First-principles data

Within RPBE on r2SCAN geometries, Sb on Ta's site in Ta2N in P-31m (remark: not checked against measurements) is found to have a defect formation energy of dissolved Sb, chemical potentials fixed by bulk Sb and bulk Ta of 4.25 eV.